Calculated properties

| Crystal | Space group | Method | Result |
|---|---|---|---|
| Rb2CrSe3 | Cmcm | r²SCAN+rVV10 | ⟨q_Bader⟩(Rb) 0.80 e; ⟨q_Bader⟩(Cr) 1.23 e; ⟨q_Bader⟩(Se) -0.95 e |
| MgPdAl | Imma | r2SCAN meta-GGA | ⟨q_Bader⟩(Mg) 1.58 e; ⟨q_Bader⟩(Pd) -2.34 e; ⟨q_Bader⟩(Al) 0.76 e |
| Tm₃FeSi₃ | C2/m | r2SCAN meta-GGA | ⟨q_Bader⟩(Tm) 1.46 e; ⟨q_Bader⟩(Fe) -0.38 e; ⟨q_Bader⟩(Si) -1.34 e |
| Cs6PaO6 | R-3 | r²SCAN+rVV10 | ⟨q_Bader⟩(Cs) 0.79 e; ⟨q_Bader⟩(Pa) 2.85 e; ⟨q_Bader⟩(O) -1.27 e |
| EuPdZn | Pnma | r2SCAN meta-GGA | ⟨q_Bader⟩(Eu) 1.26 e; ⟨q_Bader⟩(Pd) -1.15 e; ⟨q_Bader⟩(Zn) -0.11 e |
| Mg₁₃In₁₆ | I4̄3m | r2SCAN meta-GGA | ⟨q_Bader⟩(Mg) 1.34 e; ⟨q_Bader⟩(In) -1.09 e |
| YAu₂Sn₂ | P2₁/m | r2SCAN meta-GGA | ⟨q_Bader⟩(Y) 1.77 e; ⟨q_Bader⟩(Au) -1.08 e; ⟨q_Bader⟩(Sn) 0.20 e |
| NaLaSn₂Se₄ | P2/m | r²SCAN+rVV10 | ⟨q_Bader⟩(Na) 0.85 e; ⟨q_Bader⟩(La) 1.79 e; ⟨q_Bader⟩(Sn) 0.97 e; ⟨q_Bader⟩(Se) -1.15 e |
| Y₃Pt₄In₂ | C2/m | r2SCAN meta-GGA | ⟨q_Bader⟩(Y) 1.78 e; ⟨q_Bader⟩(Pt) -1.51 e; ⟨q_Bader⟩(In) 0.35 e |
| CsCdI₃ (caesium cadmium triiodide) | C2/m | r²SCAN+rVV10 | ⟨q_Bader⟩(Cs) 0.84 e; ⟨q_Bader⟩(Cd) 0.81 e; ⟨q_Bader⟩(I) -0.55 e |
| La₂Rh₅InSi₂ | P4/mbm | r2SCAN meta-GGA | ⟨q_Bader⟩(La) 1.48 e; ⟨q_Bader⟩(Rh) -0.86 e; ⟨q_Bader⟩(In) 0.29 e; ⟨q_Bader⟩(Si) 0.53 e |
| V₂O₃F | C2 | r²SCAN+U | ⟨q_Bader⟩(V) 2.12 e; ⟨q_Bader⟩(O) -1.16 e; ⟨q_Bader⟩(F) -0.77 e |
| MoSeCl₃ | C2/c | r²SCAN+U+rVV10 | ⟨q_Bader⟩(Mo) 1.67 e; ⟨q_Bader⟩(Se) -0.02 e; ⟨q_Bader⟩(Cl) -0.55 e |
| Sr₃Zn₃Ga₂ | Cmcm | r2SCAN meta-GGA | ⟨q_Bader⟩(Sr) 1.29 e; ⟨q_Bader⟩(Zn) -0.71 e; ⟨q_Bader⟩(Ga) -0.87 e |
| La₃Ru₂Ag | P4/mmm | r2SCAN meta-GGA | ⟨q_Bader⟩(La) 1.21 e; ⟨q_Bader⟩(Ru) -1.39 e; ⟨q_Bader⟩(Ag) -0.86 e |
| NaLi2SbCl6 | R3 | r2SCAN meta-GGA | ⟨q_Bader⟩(Na) 0.89 e; ⟨q_Bader⟩(Li) 0.92 e; ⟨q_Bader⟩(Sb) 1.72 e; ⟨q_Bader⟩(Cl) -0.74 e |